HSE06 run on stillwellite-type BaBAsO5 finished: a-axis length = 7.330 Å, unit-cell edge length c = 7.117 Å
r2SCAN run on LaFeCN in P4/nmm finished: a-axis length = 3.615 Å, unit-cell edge length c = 7.453 Å, calculated density = 7.527 g/cm3, mean nearest-neighbor separation = 1.887 Å, mean Fe–neighbor distance (4 nearest neighbors) = 2.061 Å
r2SCAN run on Ba2AuTe2F2 in P-4m2, substitutional bromine on the tellurium site, 1 in 8 finished: a-axis length = 4.609 Å, unit-cell edge length c = 8.920 Å, doped-site bond distance d_avg, averaged over the 2 nearest neighbours = 3.403 Å, change in cell volume per atom = 1.249 %
HSE06 run on CsH4AlO2F4 in C2/c finished: a-axis length = 11.53 Å, unit-cell edge length b = 6.745 Å, unit-cell edge length c = 8.914 Å
r2SCAN run on MgV4O10 in P-1 finished: a-axis length = 4.943 Å, unit-cell edge length b = 5.260 Å, unit-cell edge length c = 7.758 Å
HSE06 run on ZrF4 in I41/amd, substitutional tantalum on the zirconium site, 1 in 8 finished: a-axis length = 6.517 Å, unit-cell edge length c = 5.752 Å, doped-site bond distance d_avg, averaged over the 8 nearest neighbours = 2.085 Å, change in cell volume per atom = -0.693 %
r2SCAN run on Ba2ZrRuO6 in I4/mmm, substitutional hydrogen on the oxygen site, 1 in 18 finished: a-axis length = 5.803 Å, unit-cell edge length c = 8.201 Å, doped-site bond distance d_avg, averaged over the 2 nearest neighbours = 2.073 Å, change in cell volume per atom = 0.345 %
r2SCAN run on ZnB2CrO6 in R-3 finished: a-axis length = 4.609 Å, unit-cell edge length c = 14.34 Å
r2SCAN run on Ti5InBi2 in I4/mcm finished: a-axis length = 10.71 Å, unit-cell edge length c = 5.433 Å, calculated density = 8.229 g/cm3, mean nearest-neighbor separation = 2.799 Å, smallest interatomic separation = 2.716 Å
r2SCAN run on B1 AlN, substitutional zinc on the aluminum site, 1 in 16 finished: a-axis length = 4.053 Å, doped-site bond distance d_avg, averaged over the 6 nearest neighbours = 2.101 Å, change in cell volume per atom = 1.404 %
PBEsol run on ZrFe4Si2 in P42/mnm finished: a-axis length = 6.842 Å, unit-cell edge length c = 3.662 Å, calculated density = 7.184 g/cm3, mean nearest-neighbor separation = 2.342 Å, smallest interatomic separation = 2.278 Å [measured: a = 7.004, c = 3.755 Å (X-ray diffraction), density = 6.63 g/cm³]
r2SCAN run on ScAlGe in P4/nmm finished: a-axis length = 3.876 Å, unit-cell edge length c = 7.161 Å